Within rev-vdW-DF2, the reaction Ti(CH3CH(CH3)O)2* + H* → Ti(CH3CH(CH3)O)* + CH3CH(CH3)OH* on Al-terminated Al3Ti(110) (remark: this method missed its lab check; the saddle is only one stage's, and another may be higher; DFT didn't follow the whole path) is found to have an ETS − EIS, with the reactants adsorbed separately as the initial state of 2.11 eV.

Within PBE0-D3(BJ), the gas-phase reaction Ga(acac)3 + H2O → Ga(OH)(acac)2 + Hacac (acac: acetylacetonato) (remark: not checked against measurements; a lower saddle may have been missed; the barrier from the reactants' complex may be much higher) is found to have a single-step enthalpy of the transition state relative to separated reactants at 298 K of 75.1 kJ/mol and a single-step activation entropy from isolated reactants at T = 298 K, p = 1 bar of -150 J/(mol K).

Within DFT-PBEsol, Heusler GaTiNi2 (geometry optimized at the r²SCAN level) (remark: the lattice has imaginary phonons at 295 K in one or more functionals) is found to have a Fermi velocity averaged over the Fermi surface of 2.99 ×10⁵ m/s.

Within transition-state theory on HSE06-D3(BJ)//r²SCAN+rVV10 with a CCSD(T) cluster correction, the etch step (*Ge)(*GeH)2GeH + HF(g) → (*Ge)(*GeH)2GeF + H2(g) (HF replacing H) on Ge(110) with a single hydrogen atom chemisorbed on each first-layer germanium atom (computational cell spanning 1.36 nm² in the surface plane) (remark: r2SCAN+rVV10 missed its lab check on barriers) is found to have a log10 of the reaction rate per free site in s⁻¹ from the gas phase at 1 Torr and 25 °C of -24.7, a log10 of the reaction rate per free site in s⁻¹ from the gas phase at 1 Torr and 250 °C of -12.6 and a log10 of the reaction rate per free site in s⁻¹ from the gas phase at 1 Torr and 600 °C of -6.1.

Within r²SCAN+rVV10, layered hexagonal (held flat) AlN with Zn on 6.25% of the cation sites and W on 2.08% of the cation sites (stress-free, one quasi-random Al44Zn3WN48 cell) (remark: not checked against measurements) is found to have a relative energy with respect to the wurtzite phase of 205.1 meV per formula unit.

Within transition-state theory on optB88-vdW//r²SCAN+rVV10, the reaction PH3 → PH2* + H* (with the H going to the surface's O) on a-Al2O3 slab with 7.2 surface OH per nm² (1.11 nm² surface unit cell, gas-phase pressure of 10 Pa) (remark: r2SCAN+rVV10 missed its lab check on sticking probabilities; one patch of a glass that a learned potential made; other bonds change too; the slab has a lower form) is found to have a log10(k_rev/s⁻¹) at 250 °C of 6.4.

Within DFT (r2SCAN), an O atom (bonded to 1 In, 1 Ga and 1 Zn; 2.61 Å from the defect) at interstitial H (charge -1; as a hydroxyl; nearest metals Zn at 2.2 Å, In at 2.6 Å, Ga at 2.6 Å, In at 2.7 Å and In at 2.8 Å) in amorphous InGaZnO4 (cooled at 3 K/ps) (remark: not checked against measurements; a learned potential made the glass; metals trap two of the electrons, and in HSE06 such forms are almost never as stable as charge +1; includes a lasting rearrangement of the glass; without the cell's charged background, about 0.2 eV higher per unit of positive charge; with the core hole its sign may differ) is found to have an initial-state O 1s core-level binding energy shift relative to the O average in the defect-free film of -0.32 eV and an initial-state chemical shift of the O 1s XPS binding energy from the same atom's defect-free value of 0.08 eV.

the As–Ba pair (neutral atoms, isolated) (most stable electronic state found) was studied in scalar-relativistic r²SCAN, where its energy of the next electron configuration found above the lowest at 1.3 Å separation equals 0.06 eV, its energy of the next electron configuration found above the lowest at 1.4 Å separation equals 0.28 eV, its energy of the next electron configuration found above the lowest at 1.5 Å separation equals 0.58 eV, its energy of the next electron configuration found above the lowest at 1.6 Å separation equals 0.82 eV and its energy of the next electron configuration found above the lowest at 2.4 Å separation equals 0.67 eV.

Within hybrid DFT (HSE06), Ir_Ga in zinc-blende gallium(III) arsenide (using elemental reference phases for the atomic chemical potentials) (remark: a hybrid suits this metal reservoir poorly; not checked against measurements) is found to have a formation energy with the Fermi level at midgap of 2.29 eV, a thermodynamically stable charge state at EF = E_VBM + Eg/2 of 0.00 e, a formation energy in the +2 charge state with the Fermi level at the valence band maximum of 1.79 eV, a formation energy in the +1 charge state with the Fermi level at the valence band maximum of 1.82 eV, a formation energy in the 0 charge state with the Fermi level at the valence band maximum of 2.29 eV and a formation energy in the -1 charge state with the Fermi level at the valence band maximum of 3.29 eV.

Within PBEsol + Boltzmann transport with a constant mean free path, Sc3Cu4Si4 [Immm] (r2SCAN structure, axes a < b < c) (remark: the same calculation in r2SCAN missed its lab check; so anisotropic that a polycrystal's value can lie far from the mean) is found to have an apparent carrier concentration from the magnitude of the mean Hall coefficient at 295 K of 0.797 ×10²² cm⁻³ and a μH/λ at 295 K (mean free path λ in nm) of 2.86 cm2/V·s.

Within TASK on r²SCAN geometries, In2O3 (space group Ia-3) with 6.25% of the In atoms replaced by Nb (1.9×10²¹ cm⁻³) (neutral dopants periodically arranged on sites of symmetry 2 with 6-fold oxygen coordination, undoped lattice constants from r2SCAN, SOC omitted) (remark: the same calculation in HSE06 missed its lab check; another form is close in energy, and other methods may prefer it) is found to have a calculated doping-induced band gap change between the host-like band edges of 0.152 eV.

Within LAK + Landauer transport, the Σ43 (761)[-111] symmetric tilt grain boundary in bcc W (remark: the same calculation in r2SCAN missed its lab check) is found to have a specific resistance (resistance × area) of 1.25 fΩ m², a mean electron reflectivity of 46.8 % and a Landauer conductance per unit cross-sectional area of 0.3758 ×10¹⁵ S/m².

gaseous RuCl⁺ (quintet, cation of: ruthenium monochloride) was studied in ωB97X-D3(BJ), where its zero-point energy EZP equals 0.029 eV and its harmonic vibrational wavenumber equals 466 cm⁻¹.

Within LAK ΔSCF on r²SCAN geometries, the mean line of the regular Zr atoms 3 to 5.5 Å from the metal in the amorphous ZrO2 in a stack of a-ZrO2 between two TiN(001) contacts (5.2 extra O/nm²) (remark: one small model of the interface; the oxide's binding energies are probably too high) is found to have a Zr 3d binding energy relative to gas-phase ZrF4 (solid referenced to the Fermi level, gas to the vacuum level) of -8.98 eV.

a single O atom on β-phase Si3N4(0001) with surface densities of 6.0 nm⁻² NH2 and 6.0 nm⁻² NH (coverage 0.67 per nm², reacted: NOH2 (with NH2 from the surface, on Si)) was studied in HSE06-D3//r²SCAN+rVV10 (remark: not checked against measurements; other products may be lower), where its E_ads for reactive adsorption from the gas phase (negative if exothermic) equals -3.01 eV.

The removal of one surface atom as H2O(g) on (10-10)-oriented wurtzite ZnO with 4.5 HBr/nm² adsorbed on a previously adsorbate-free surface (simulation cell with a 1.34 nm² cross-section parallel to the surface) was studied in HSE06//r²SCAN+rVV10 (remark: not checked against measurements; an upper bound), where its energy of removal at the most favourable site found, using surface ligands where any are needed equals 1.93 eV.

Within HISS, a Ga vacancy with added 3 H near the interface of amorphous SiO2 on amorphous InGaZnO4 (model 2) (2.4 Å into the amorphous InGaZnO4 from interface 1) (remark: one site in one model; includes a wider rearrangement of the stack; an unsure charge correction; the same calculation in HSE06 missed its lab check) is found to have a thermodynamic charge-state transition energy (+4/0) measured from the valence band top of amorphous InGaZnO4 of 1.48 eV.

the gas-phase dissociation ReO(NMe2) → ReO + NMe2 was studied in r²SCAN-D4//ωB97X-D3(BJ) (remark: not checked against measurements; a ground state's spin is unsure; lacks the spin-orbit correction), where its bond dissociation energy at 0 K equals 4.02 eV.

Within optB88-vdW//rev-vdW-DF2, the elementary step *MoH → *Mo + *H on the Si-terminated (110) surface of Mo3Si (remark: the same calculation in rev-vdW-DF2 missed its lab check) is found to have a reaction barrier measured from the adsorbed reactant of 0.48 eV.

Within DFT-PBEsol, hexagonal wurtzite Al0.67Sc0.33N with a cation-site Mg fraction of 8.33% and an anion-site O fraction of 8.33% (fully relaxed, single Al28Sc16Mg4N44O4 SQS, single domain) (remark: not checked against measurements) is found to have a piezoelectric stress coefficient e33 of 3.11 C/m², a piezoelectric stress coefficient e31 of -0.86 C/m², a piezoelectric stress coefficient e15 of -0.23 C/m² and an e31,f of -3.43 C/m².

Within r²SCAN+rVV10, lone Re atom on a substrate-free pristine hexagonal bilayer SiO2 membrane (at the saddle point for penetration through the sheet) is found to have an atom–sheet distance, measured from the sheet's mid-plane of 2.02 Å, a net atomic charge of Re from Bader analysis of 0.15 e, a Re magnetic moment (Hirshfeld) of 4.24 μ_B, a total spin magnetic moment of 5 μ_B, a minimum Re–O distance of 2.72 Å and a minimum Re–Si distance of 3.10 Å.

Within LAK on r²SCAN geometries, an O atom (bonded to 1 In and 3 Zn; 2.88 Å from the defect) at interstitial H (charge -1; as H on metal; nearest metals Zn at 1.6 Å, In at 2.3 Å, In at 2.5 Å, Zn at 2.8 Å and In at 3.1 Å) in amorphous In-Zn-O with In:Zn = 1:2 (remark: such values missed their lab check; a learned potential made the glass; the structure isn't a minimum in HSE06; usually not the lowest form at this charge; includes a lasting rearrangement of the glass) is found to have a ¹⁷O quadrupole coupling C_Q (eQV_zz/h) of 2.30 MHz.

Within r²SCAN-D4/SMD//B3LYP-D4, the GeH(SiH3)(OH)-SiH3 + HO2⁻ reaction in aqueous solution (Ge–Si bond oxidation, SiGe cluster model) (pathway other than the lowest located, oxidation via two or more elementary steps, 3 additional waters treated explicitly, 1 molar etchant) (remark: this method missed its lab check; the vibrations don't confirm a saddle; ωB97M-V's barriers for Ge and SiGe are far above those from measured etch rates) is found to have an overall free-energy barrier ΔG‡ (25 °C, largest climb from the reactants or any earlier minimum) of 31.0 kJ/mol.

Within DFT (r2SCAN), the (H_i–v_C) defect complex in 4H-silicon carbide (4H polytype, charge +1, Cs symmetry, atom: the defect's H, with 2 Si as neighbours) (remark: may depend on the cell's size and k-points) is found to have an on-site IFC along the stiffest principal axis (rest of the lattice fixed) of 9.35 eV/Å², an on-site force constant along the intermediate principal axis (all other atoms fixed) of 2.98 eV/Å², an on-site force constant along the softest direction (all other atoms fixed) of 2.90 eV/Å² and a harmonic zero-point energy difference (H minus D) of 60 meV.

Within ωB97M-V//ωB97X-D3(BJ), gaseous IrCl2Br2⁺ (cation of: dibromodichloroiridium) is found to have a spin degeneracy of the electronic ground state of 1.

the reaction MoCp(CO)3* → MoCp(CO)2* + CO* on Mo(110) was studied in harmonic transition-state theory on rev-vdW-DF2 (remark: this method missed its lab check on barriers), where its log10 of the rate constant of the forward reaction in s⁻¹ at 200 °C equals 8.3, its log10 of the rate constant of the forward reaction in s⁻¹ at 300 °C equals 9.2, its log10 of the rate constant of the forward reaction in s⁻¹ at 400 °C equals 9.8 and its log10 kb (s⁻¹ per site, unit coverages) at 300 °C equals 8.6.

Within rev-vdW-DF2 on r²SCAN+rVV10 geometries, one NH3 molecule in densified amorphous SiO2 (at one cell's lowest site, centred 2.12 Å from the nearest atom of the undisturbed glass, closest contact N to Si 1.92 Å) (remark: not checked against measurements; the glass is a bond-switching model) is found to have a binding energy of the dissolved species in the host (free gas as zero, negative if bound) of -0.46 eV.

A Cl atom (in BCl2; bonded to B, and to Al of the surface) of reacted BCl3 (split into BCl2 (on Al and N) and Cl (on Al)) on pristine AlN(10-10) (at a coverage of 1.08/nm²) was studied in r²SCAN ΔSCF on r²SCAN+rVV10 geometries (remark: its lab check passed, but had no case like this; other products may be lower), where its Cl 2p3/2 binding energy (referenced to the vacuum level of the adsorbate-free surface, calibrated to one measured line) equals 206.26 eV.

Within LAK on r²SCAN geometries, an In atom (neighbours O at 2.10, 2.12, 2.13 and 2.14 Å; nearest metal Zn at 3.22 Å; 2.0 Å from the defect) with the most spin in its sphere at an O vacancy (charge +1; the missing O was bonded to 2 In and 2 Zn; nearest metals Zn at 1.9 Å, In at 2.0 Å, In at 2.1 Å, Zn at 2.3 Å and Zn at 3.1 Å) in amorphous In-Zn-O with In:Zn = 1:1 (remark: not checked against measurements; a learned potential made the glass; it may ionize in a larger cell; the isotropic part lacks core polarization; this form is never the stable one in HSE06) is found to have a ¹¹⁵In isotropic hyperfine coupling constant of 1072 MHz, a ¹¹⁵In A-tensor principal value (smallest by absolute value) of 1029 MHz, a principal value of A(¹¹⁵In) with the second-largest magnitude of 1030 MHz and a ¹¹⁵In hyperfine coupling tensor principal component (largest in magnitude) of 1155 MHz.

Within HSE06 on r²SCAN geometries, a Ga atom (bonded to 4 O; 3.96 Å from the defect) at interstitial H (charge +1; as a hydroxyl; nearest metals Zn at 2.5 Å, Zn at 2.7 Å, Zn at 2.8 Å, In at 2.9 Å and Ga at 3.6 Å) in amorphous InGaZnO_x (In/Ga/Zn molar ratio 4/2/3) (remark: such values missed their lab check; a learned potential made the glass) is found to have a ⁷¹Ga quadrupole coupling C_Q (eQV_zz/h) of -20.4 MHz.

An O atom (bonded to 1 In, 1 Ga and 2 Zn at 1.90 to 2.12 Å) in amorphous InGaZnO_x (In/Ga/Zn molar ratio 2/1/3) (defect-free, melt-quenched sample 2) was studied in LAK on r²SCAN geometries (remark: such values missed their lab check; a learned potential made the glass), where its ¹⁷O quadrupole coupling C_Q (eQV_zz/h) equals -3.11 MHz.

The reaction Hf(NEtMe)4 → C12H31HfN4* + H* (by C-H scission; Hf(NEtMe)4 = tetrakis(ethylmethylamido)hafnium) at a full inhibitor layer of acetylacetone (enol) (bound by Hacac → C5H7O2* + ½ H2; 2.7 per nm²), less one molecule per cell, on bare Cu(111) (1.48 nm² cell) was studied in optB88-vdW//r²SCAN+rVV10 (remark: not checked against measurements; from a constrained structure, not a true saddle; the inhibitors move aside, over an unknown barrier), where its apparent activation energy relative to the separated reactants equals -0.27 eV, its surface reaction barrier starting from the adsorbed state equals 1.17 eV and its change in transition-state energy on inhibition, inhibited minus uninhibited, most favourable site on each surface equals 0.66 eV.